formula  space group  case  method  result
La2PdCoSi4  Amm2  -  DFT (PBEsol)  N(E) within ~0.2 eV of EF 0.364 states/eV per atom
AgCrF3  I4/mcm  FM state  DFT-LDA  N(E) within ~0.2 eV of EF 0.268 states/eV per atom; spin polarisation of the electronic states near the Fermi level 77.32 %; largest local spin magnetic moment μ_spin 3.690 μ_B